monoclinic TaPt7 [C2/m]
functional: SCAN
volume: 15.0 Å³/atom

PbNb2O6 [Pmma]
functional: GAM
median of the optical transition energies: 4.889 eV

tetragonal CuInSn [I-4m2]
functional: r²SCAN
volume: 21.3 Å³/atom

monoclinic C7H3IN4 [P21], at p = 4.5 GPa
functional: rVV10
lowest zone-center optical phonon frequency (negative if imaginary): 42.46 cm^-1